Computed values

| formula | space group | theory | result |
|---|---|---|---|
| Ti4FeRe3 | Im-3m | PET-OMAD-S (machine-learned potential) | isotropic shear modulus μ (Hill approximation) 75.63 GPa; aggregate Young's modulus Y (VRH) 202.7 GPa; highest zone-center phonon frequency of the computed cell 317.6 cm^-1; alloy formation enthalpy from the Pm-3m parent compounds TiRe and TiFe 40.02 meV per atom; Voigt-Reuss-Hill Poisson ratio ν_VRH 0.340; polycrystalline longitudinal sound velocity 5.147 km s⁻¹ |
| PdAuCu6 | Fm-3m | PET-OMAD-S (machine-learned potential) | isotropic shear modulus μ (Hill approximation) 55.51 GPa; aggregate Young's modulus Y (VRH) 149.7 GPa; highest zone-center phonon frequency of the computed cell 246.4 cm^-1; alloy formation enthalpy from the Pm-3m parent compounds AuCu3 and PdCu3 -5.882 meV per atom; Voigt-Reuss-Hill Poisson ratio ν_VRH 0.348; polycrystalline longitudinal sound velocity 4.575 km s⁻¹ |
| ordered Cs0.25Na0.75F | Pm-3m | PBE | isotropic shear modulus μ (Hill approximation) 15.91 GPa; aggregate Young's modulus Y (VRH) 40.72 GPa; highest zone-center phonon frequency of the computed cell 316.6 cm^-1; Voigt-Reuss-Hill Poisson ratio ν_VRH 0.280; polycrystalline longitudinal sound velocity 4.127 km s⁻¹; polycrystalline shear wave velocity 2.282 km s⁻¹ |
| Sr2H2BrCl | P4mm | PBEsol | isotropic shear modulus μ (Hill approximation) 22.75 GPa; aggregate Young's modulus Y (VRH) 57.27 GPa; highest zone-center phonon frequency of the computed cell 957.9 cm^-1; alloy formation enthalpy from the P4/nmm parent compounds SrHCl and SrHBr 6.262 meV per atom; Voigt-Reuss-Hill Poisson ratio ν_VRH 0.259; polycrystalline longitudinal sound velocity 4.150 km s⁻¹ |